Task: estimate the rev-vdW-DF2 result for nitronium nitrate (N₂O₅) (1 GPa).
Answer: electron effective mass 8.24 m₀

Q: What does LDA give for Mg6TiO8 in Fm-3m (remark: doubtful)?
A: The electron effective mass is 2.58 m₀.

Task: estimate the LAK result for Na2TlSbO4 in I-42m.
Answer: electron effective mass 0.87 m₀

Task: estimate the r²SCAN result for monoclinic Lu₂Bi₄O₉ in C2/m, No. 12.
Answer: electron effective mass 1.08 m₀

Task: estimate the LDA result for trigonal AgAlS₂ in P3m1, No. 156 (+3% [11̄00]/[0001] shear strain) (remark: doubtful).
Answer: electron effective mass 0.36 m₀

Task: estimate the LDA result for monoclinic MgWO₄.
Answer: electron effective mass 2.19 m₀

Task: estimate the HSE result for anti-K2NiF4-type Ca₄Bi₂O (uniaxial strain ∥ [100]: +1.5%, transverse dimensions constant).
Answer: electron effective mass 0.24 m₀

Task: estimate the HSE result for chalcopyrite CdSiAs2 in I-42d (+2% uniaxial strain along [001], other dimensions held).
Answer: electron effective mass 0.08 m₀

Task: estimate the r²SCAN result for monoclinic RbNaZnS₂ in C2/c, No. 15.
Answer: electron effective mass 0.29 m₀

Task: estimate the GGA-PBEsol result for vacancy-ordered double perovskite Cs₂PtI₆ ((111) plane strained biaxially by +1.5%, remaining dimensions unchanged).
Answer: electron effective mass 0.35 m₀

Q: What does rVV10 give for triclinic C₁₄H₁₄Br₂N₂OZn in P1̄, No. 2 (remark: doubtful)?
A: The electron effective mass is 5.77 m₀.

Q: What does rVV10 give for triclinic C₆H₁₇BiN₂O₅ in P1̄, No. 2?
A: The electron effective mass is 1.93 m₀.

Task: estimate the GGA-PBEsol result for monoclinic NaHSe in P2₁/m, No. 11.
Answer: electron effective mass 0.26 m₀

Task: estimate the BLYP result for orthorhombic ordered Hf₀.₂₅Ti₀.₇₅O₂ in Immm, No. 71.
Answer: electron effective mass 1.05 m₀

Q: What does r2SCAN+D3(BJ) give for monoclinic CaClI in C2/m, No. 12 (remark: doubtful)?
A: The electron effective mass is 0.80 m₀.

Q: What does SCAN give for tetragonal K₂SCl₄Br₂ in I4/mmm, No. 139?
A: The electron effective mass is 0.51 m₀.